Simulation summary

Sr₂PtAuGa₁₂ (No. 139), +2% biaxial strain in the (100) plane
functional: PET-OMat-S (machine-learned potential)
strain energy per atom: 3.821 meV atom⁻¹
half-trace of the in-plane stress tensor (compression negative): 1.519 GPa

Lu₂SSe₂ (No. 71), +2% uniaxial strain along [001]
functional: SevenNet-0 (machine-learned potential)
strain energy per atom: 1.306 meV atom⁻¹
σ (uniaxial, tension positive): 0.777 GPa

MgZnO₂ (No. 156), +3% uniaxial strain along [11-20]
functional: PET-OMAD-S (machine-learned potential)
strain energy per atom: 3.633 meV atom⁻¹
σ (uniaxial, tension positive): 3.273 GPa

RuAsSe (No. 4), +1% biaxial strain in the (001) plane
functional: PBEsol
strain energy per atom: 3.613 meV atom⁻¹
half-trace of the in-plane stress tensor (compression negative): 3.387 GPa

TiRuAl2 (F-43m), +2.25% biaxial strain in the (111) plane
functional: MACE-MPA-0 (machine-learned potential)
strain energy per atom: 12.24 meV atom⁻¹
half-trace of the in-plane stress tensor (compression negative): 5.720 GPa

PtZr₃S₆Se₂ (No. 166), -1.6% uniaxial strain along [0001]
functional: r2SCAN
strain energy per atom: 1.448 meV atom⁻¹
σ (uniaxial, tension positive): -1.178 GPa

Mg₄Sn₃GeAs₈ (No. 1), -1% uniaxial strain along [001]
functional: PET-OMat-S (machine-learned potential)
strain energy per atom: 0.565 meV atom⁻¹
σ (uniaxial, tension positive): -0.626 GPa

VPd₃ (No. 194), +1.5% biaxial strain in the (0001) plane
functional: PBEsol
strain energy per atom: 7.247 meV atom⁻¹
half-trace of the in-plane stress tensor (compression negative): 5.261 GPa